DFT results

Calculations on Ti2Pd9Bi (space group P4/mmm) with r2SCAN yield a wavelength of the reflectance dip of 470 nm and a dip reflectance of 61 %.